Simulation summary

At the r²SCAN level, Zr9Sn4N6 in R-3m shows a calculated energy band gap of 0.00 eV.
At the r²SCAN level, InRhO4 in P21/c shows a maximum magnetic moment on an individual atom of 0.67 μB, a saturation magnetization of 0.00 T, a magnitude of the spin polarization at the Fermi level of 0.00 % and an energy gain of the FM state over the most stable alternative spin configuration of -15 meV per magnetic atom.